The reaction As-As + H2O → As-OH + H-As of one molecule with one As-As bond in amorphous phase of As2Se3 (at one 2.55 Å bond picked as typical, with the attacked As bonded to 2 Se and 1 As, and the leaving As to 2 Se and 1 As at angles of 101° and 103° to the bond) was studied in PBE0-D3(BJ) on r2SCAN+rVV10 geometries (remark: a learned potential made the glass; the attacked bond doesn't fully break), where its calculated transition-state band gap at Γ equals 2.49 eV and its calculated Γ-point band gap of the product supercell equals 2.35 eV.

The reaction Si-O + H2 → Si-H + H-O of one molecule with one Si-O bond in amorphous SiOCN containing 11 atomic percent hydrogen (modeled as Si40O40N18C10H14) (at one 1.62 Å bond picked as typical, with the attacked Si bonded to 3 O and 1 N, and the leaving O to 2 Si at an angle of 120° to the bond) was studied in PBE0-D3(BJ) on r2SCAN+rVV10 geometries (remark: the glass is a bond-switching model), where its calculated Γ-point band gap of the cell before the molecule is introduced equals 6.67 eV and its calculated Γ-point electronic gap of the cell in the initial state (molecule in place, not yet reacted) equals 6.72 eV.

Within PBE0-D3(BJ) on r2SCAN+rVV10 geometries, the reaction Hf-O + NH3 → Hf-NH2 + H-O of one molecule with one Hf-O bond in amorphous phase of HfO2 (at one 2.25 Å bond picked as typical, with the attacked Hf bonded to 6 O, and the leaving O to 3 Hf at angles of 106° and 140° to the bond) (remark: a learned potential made the glass; the attacked bond doesn't fully break) is found to have a calculated transition-state band gap at Γ of 6.08 eV and a calculated Γ-point band gap of the product supercell of 5.89 eV.

Within PBE0-D3(BJ) on r2SCAN+rVV10 geometries, the reaction Ge-O + HF → Ge-F + H-O of one molecule with one Ge-O bond in amorphous phase of GeO2 (at one 1.73 Å bond picked for a low transition state, with the attacked Ge bonded to 4 O, and the leaving O to 2 Ge at an angle of 130° to the bond) (remark: a learned potential made the glass; the attacked bond doesn't fully break) is found to have a calculated transition-state band gap at Γ of 5.74 eV and a calculated Γ-point band gap of the product supercell of 5.71 eV.

Within r2SCAN+rVV10, the reaction Al-N + HBr → Al-Br + H-N of one molecule with one Al-N bond in amorphous phase of AlN (at one 2.06 Å bond picked as typical, with the attacked Al bonded to 4 N, and the leaving N to 5 Al at angles of 90°, 96°, 110° and 154° to the bond) (remark: a learned potential made the glass; the molecule falls apart with no barrier; the attacked bond doesn't fully break) is found to have a calculated Γ-point band gap of the product supercell of 2.44 eV.

The reaction Hf-O + HF → Hf-F + H-O of one molecule with one Hf-O bond in amorphous Hf2Si2O5N2 (at one 2.02 Å bond picked for a low transition state, with the attacked Hf bonded to 6 O, and the leaving O to 2 Hf at an angle of 104° to the bond) was studied in PBE0-D3(BJ) on r2SCAN+rVV10 geometries (remark: a learned potential made the glass; the molecule falls apart with no barrier; the attacked bond doesn't fully break), where its calculated Γ-point band gap of the product supercell equals 5.01 eV.

Within PBE0-D3(BJ) on r2SCAN+rVV10 geometries, the reaction Si-C + HCl → Si-Cl + H-C of one molecule with one Si-C bond in hydrogenated amorphous silicon carbonitride (SiCN:H) with 39% H (modelled as Si36N22C28H54) (at one 1.87 Å bond picked as typical, with the attacked Si bonded to 1 N and 3 C, and the leaving C to 2 H and 2 Si at angles of 105°, 113° and 117° to the bond) (remark: the glass is a bond-switching model) is found to have a calculated Γ-point band gap of the cell before the molecule is introduced of 5.49 eV, a calculated Γ-point electronic gap of the cell in the initial state (molecule in place, not yet reacted) of 5.52 eV and a calculated Γ-point band gap of the product supercell of 5.74 eV.

Within r2SCAN+rVV10, the reaction Si-O + H2O → Si-OH + H-O of one molecule with one Si-O bond in amorphous phase of SiO2 (at one 1.63 Å bond picked as typical, with the attacked Si bonded to 4 O, and the leaving O to 2 Si at an angle of 142° to the bond) (remark: a learned potential made the glass) is found to have a calculated Γ-point band gap of the cell before the molecule is introduced of 6.27 eV, a calculated Γ-point electronic gap of the cell in the initial state (molecule in place, not yet reacted) of 5.66 eV, a calculated transition-state band gap at Γ of 5.89 eV and a calculated Γ-point band gap of the product supercell of 6.12 eV.

The reaction Si-N + HCl → Si-Cl + H-N of one molecule with one Si-N bond in amorphous phase of Si3N4 (at one 1.8 Å bond picked as typical, with the attacked Si bonded to 4 N, and the leaving N to 3 Si at angles of 100° and 135° to the bond) was studied in PBE0-D3(BJ) on r2SCAN+rVV10 geometries (remark: a learned potential made the glass), where its calculated Γ-point band gap of the cell before the molecule is introduced equals 5.17 eV.

Within PBE0-D3(BJ) on r2SCAN+rVV10 geometries, the reaction Si-H + NH3 → Si-NH2 + H2 of one molecule with one Si-H bond in hydrogenated amorphous silicon nitride (SiN:H) with 20% H (modelled as Si44N62H26) (at one 1.48 Å bond picked as typical, with the attacked Si bonded to H at 1.48, N at 1.71, N at 1.75 and N at 1.75 Å, and the leaving H to 1 Si) (remark: the glass is a bond-switching model) is found to have a calculated Γ-point band gap of the cell before the molecule is introduced of 5.73 eV, a calculated Γ-point electronic gap of the cell in the initial state (molecule in place, not yet reacted) of 5.84 eV and a calculated Γ-point band gap of the product supercell of 5.71 eV.

Within PBE0-D3(BJ) on r2SCAN+rVV10 geometries, the reaction Si-CH3 + H2O → Si-OH + CH4 of one molecule with one Si-CH3 bond in porous OSG (SiCOH) with CH3/Si = 2/3 (Si27C18O45H54 cell) (at one 1.84 Å bond picked for a low product, with the attacked Si bonded to 3 O and 1 C, and the leaving C to 3 H and 1 Si at angles of 110°, 111° and 111° to the bond) (remark: the glass is a bond-switching model) is found to have a calculated Γ-point band gap of the cell before the molecule is introduced of 7.82 eV, a calculated Γ-point electronic gap of the cell in the initial state (molecule in place, not yet reacted) of 7.80 eV, a calculated transition-state band gap at Γ of 7.06 eV and a calculated Γ-point band gap of the product supercell of 7.85 eV.

Within PBE0-D3(BJ) on r2SCAN+rVV10 geometries, the reaction Si-N + NH3 → Si-NH2 + H-N of one molecule with one Si-N bond in amorphous SiBCN containing 8 atomic percent hydrogen (modeled as Si28B24N54C8H10) (at one 1.74 Å bond picked as typical, with the attacked Si bonded to 4 N, and the leaving N to 1 B and 2 Si at angles of 116° and 121° to the bond) (remark: the glass is a bond-switching model; this glass's gap and easiest reactions may be those of defects; the attacked bond doesn't fully break) is found to have a calculated transition-state band gap at Γ of 4.19 eV and a calculated Γ-point band gap of the product supercell of 4.08 eV.

The reaction P=O + HF → P(F)-OH of one molecule with one P=O bond in phosphosilicate glass (P/Si molar ratio 0.125, simulated as Si32P4O74) (at one 1.45 Å bond picked as typical, with the attacked P bonded to O at 1.45, O at 1.55, O at 1.55 and O at 1.59 Å, and the double bond's O to 1 P) was studied in r2SCAN+rVV10 (remark: the glass is a bond-switching model), where its calculated Γ-point band gap of the cell before the molecule is introduced equals 5.77 eV, its calculated Γ-point electronic gap of the cell in the initial state (molecule in place, not yet reacted) equals 5.79 eV, its calculated transition-state band gap at Γ equals 5.83 eV and its calculated Γ-point band gap of the product supercell equals 5.72 eV.

Within PBE0-D3(BJ) on r2SCAN+rVV10 geometries, the reaction Si-O + HF → Si-F + H-O of one molecule with one Si-O bond in amorphous phase of Al2SiO5 (at one 1.72 Å bond picked for a low transition state, with the attacked Si bonded to 5 O, and the leaving O to 1 Si and 2 Al at angles of 98° and 132° to the bond) (remark: a learned potential made the glass; the molecule splits at another bond first) is found to have a calculated Γ-point band gap of the product supercell of 6.35 eV.

Within PBE0-D3(BJ) on r2SCAN+rVV10 geometries, the reaction Si-O + NH3 → Si-NH2 + H-O of one molecule with one Si-O bond in a-SiOₓ (x = 1.75, Si40O70 model) (at one 1.63 Å bond picked as typical, with the attacked Si bonded to 3 O and 1 Si, and the leaving O to 2 Si at an angle of 147° to the bond) (remark: the glass is a bond-switching model; the attacked bond doesn't fully break) is found to have a calculated transition-state band gap at Γ of 6.58 eV and a calculated Γ-point band gap of the product supercell of 6.53 eV.

The reaction Si-O + HCl → Si-Cl + H-O of one molecule with one Si-O bond in amorphous phase of Si2N2O (at one 1.63 Å bond picked for a low transition state, with the attacked Si bonded to 3 O and 1 N, and the leaving O to 2 Si at an angle of 122° to the bond) was studied in PBE0-D3(BJ) on r2SCAN+rVV10 geometries (remark: a learned potential made the glass; the attacked bond doesn't fully break), where its calculated transition-state band gap at Γ equals 5.88 eV and its calculated Γ-point band gap of the product supercell equals 5.90 eV.